First-principles data

1. rhombohedral Bi2Se3 (R-3m, rhombohedral), fluorine at the selenium position, Wyckoff position 6c, coordinated by 3 Bi at an average distance of 2.85 Å: r2SCAN+rVV10 distance from the F atom to its nearest neighbour, Bi (charge +1) 2.50 Å, displacement of the F atom from the lattice site (charge +1) 0.89 Å